{"formula": "non-crystalline InGaZnO4 formed by cooling at 3 kelvin per picosecond", "case": "O atom (neighbours Ga at 1.85 Å (which has 3 O), Ga at 1.90 Å (5 O), Zn at 1.98 Å (5 O); 3.13 Å from the defect) at an O vacancy (charge +1; the missing O was bonded to 1 In, 1 Ga and 2 Zn; nearest metals Ga at 1.8 Å, Zn at 2.1 Å, Zn at 2.5 Å, In at 2.6 Å and Ga at 3.5 Å)", "xc": "HSE06 on r²SCAN geometries", "remark": "a learned potential made the glass; it may ionize in a larger cell; this form is never the stable one in HSE06", "local s spin magnetization inside the PAW sphere [electrons]": 0.006, "p-orbital spin population in the atom's PAW sphere [electrons]": 0.049}